{"formula": "RhAu2Zn4", "sg": "I4/mmm", "xc": "r²SCAN", "interband ε2 at 0.5 eV": 94, "interband ε2 at 0.75 eV": 41, "interband ε2 at 1 eV": 24, "interband ε2 at 1.25 eV": 14, "interband ε2 at 1.5 eV": 11, "interband ε2 at 2 eV": 6.7}